Computed values

When RbKMgCl₄ (I4mm, no. 107) is calculated with r²SCAN+rVV10, the hole mass (in the ab plane) is 5.3 m_e and the hole mass (along c) is 2.4 m_e. When CaNi₂O₃(O₂) (Pmmn, no. 59) is calculated with r²SCAN+U, the net moment is 0.00 μB/atom. When CaPd₂Ag₃ (P6/mmm, no. 191) is calculated with DFT (r2SCAN), the plasma frequency is 5.49 eV, the rms Fermi velocity is 8.94 ×10⁵ m/s, the resistivity times mean free path is 15.2 ×10⁻¹⁶ Ω m², the lowest plasma frequency is 5.43 eV, the highest plasma frequency is 5.62 eV and the resistivity times mean free path along best axis is 14.1 ×10⁻¹⁶ Ω m². When K₂RhO₂F (P-3m1, no. 164) is calculated with DFT (r2SCAN), the hole mass (in the ab plane) is 5.1 m_e. We ran r²SCAN+rVV10 on RbGdMnSe₃ (Cmcm, no. 63) and found that its volume is 29.0 Å³/atom. We ran DFT (r2SCAN) on skutterudite Co₂Ge₃Te₃ and found that its gap slope with pressure is 5.8 meV/GPa, its calculated gap slope with log volume is -0.53 eV, its calculated least direct gap slope with log volume is -2.12 eV and its hydrostatic bulk modulus is 91.8 GPa. When C₁₉H₁₄NP (P-1, no. 2) is calculated with r²SCAN+rVV10, the bulk modulus is 11 GPa. We ran DFT (r2SCAN) on VFePdPt (I-4m2, no. 119) and found that its wavelength (dip in reflectance) is 480 nm and its reflectance (dip in reflectance) is 56 %. We ran DFT (r2SCAN) on Zn₂(SeO₃)F₂ (Pnma, no. 62) and found that its elastic constant (C11) is 130 GPa, its elastic constant (C12) is 53.3 GPa, its elastic constant (C13) is 53.5 GPa, its elastic constant (C22) is 171 GPa, its elastic constant (C23) is 57.3 GPa and its elastic constant (C33) is 114 GPa. When CaSbO₂I (P2₁/m, no. 11) is calculated with DFT (r2SCAN), the electrons per atom (filled shells, Sb 5s) is 1.6, the band centre from the valence band top (filled shells, Sb 5s) is -6.70 eV, the electrons per atom (filled shells, Sb 5p) is 1.6, the band centre from the valence band top (filled shells, Sb 5p) is -4.08 eV, the electrons per atom (filled shells, O 2p) is 5.1 and the band centre from the valence band top (filled shells, O 2p) is -3.58 eV. When CsTl₂LaF₆ (R3, no. 146) is calculated with r²SCAN shifted to the HSE06 gap, the refractive index at long wavelengths is 1.65, the electronic permittivity is 2.71, the refractive index at 589 nm is 1.67, the birefringence at long wavelengths is 0.008, the birefringence at 589 nm is 0.010 and the Abbe number is 36. When Ra₂EuNbO₆ (Fm-3m, no. 225) is calculated with hybrid DFT (HSE06), the calculated least direct gap is 3.63 eV. When K₂SrMnBr₆ (P2₁/c, no. 14) is calculated with r²SCAN+U+rVV10, the quadrupole coupling size (Sr) is 5.56 MHz, the highest NQR line (Sr) is 0.918 MHz, the field gradient Vzz (Mn) is 0.62 ×10²¹ V/m², the field gradient's asymmetry (Mn) is 0.29, the quadrupole coupling size (Mn) is 4.95 MHz and the highest NQR line (Mn) is 1.46 MHz. We ran DFT (r2SCAN) on dimolybdenum nitride (Mo₂N) (R-3m, no. 166) and found that its elastic constant (C11) is 466 GPa, its elastic constant (C12) is 278 GPa, its elastic constant (C13) is 224 GPa, its elastic constant (C33) is 547 GPa, its elastic constant (C44) is 95.2 GPa and its elastic constant (C14) is -41.6 GPa. When La₂Ir₄GaP₃ (P-4m2, no. 115) is calculated with DFT (r2SCAN), the quadrupole coupling size (Ga) is 25.8 MHz and the highest NQR line (Ga) is 12.9 MHz. We ran r²SCAN+U on TiTaMoO₆ (P-31c, no. 163) and found that its distance to the next valence band of its spin is 0.10 eV. We ran DFT (r2SCAN) on Cu2Cr3TiSe8 (R-3m) and found that its elastic constant (C11) is 125 GPa, its elastic constant (C12) is 62.8 GPa, its elastic constant (C13) is 58.0 GPa, its elastic constant (C33) is 115 GPa, its elastic constant (C44) is 29.0 GPa and its elastic constant (C14) is 1.5 GPa. We ran DFT (r2SCAN) on Sc12Co6Ag (Im-3) and found that its site moments (Sc) is 0.17 μB, its site moments (Co) is -0.72 μB and its site moments (Ag) is 0.14 μB. When BiTaW₂O₁₀ (Amm2, no. 38) is calculated with r²SCAN shifted to the HSE06 gap, the calculated onset above band gap is 0.96 eV, the onset of direct absorption at 10 per μm is 3.09 eV, the direct absorption at 589 nm is 0.00 per μm and the efficiency of an ideal solar cell 0.5 μm thick by direct absorption is 5.1 %. We ran DFT (r2SCAN) on Sc₇Fe₂Se₂ (Imm2, no. 44) and found that its electrons per atom (filled shells, Sc 3d) is 1.9, its band centre from the Fermi level (filled shells, Sc 3d) is -1.47 eV, its electrons per atom (filled shells, Fe 3d) is 6.9, its band centre from the Fermi level (filled shells, Fe 3d) is -2.01 eV, its electrons per atom (filled shells, Se 4p) is 4.8 and its band centre from the Fermi level (filled shells, Se 4p) is -4.74 eV. When C₇H₁₅N₃O₆ (P1, no. 1) is calculated with r²SCAN+rVV10, the electron mass (at 10° from [011]) is 3.1 m_e, the electron mass (at 26° from the normal to the bc plane) is 15 m_e and the electron mass (at 7° from [1−11]) is 38 m_e. We ran DFT (r2SCAN) on HfRh₅Zn₂ (I4/mmm, no. 139) and found that its volume is 14.2 Å³/atom. When KRuCl₆ (R-3, no. 148) is calculated with r²SCAN+rVV10, the nearest neighbours (Ru–Cl) is 2.30 Å and the nearest neighbours (K–Cl) is 3.32 Å. We ran DFT (r2SCAN) on trirutile-type Al₂TeO₆ and found that its electron mass (in the ab plane) is 0.48 m_e and its electron mass (along c) is 0.47 m_e.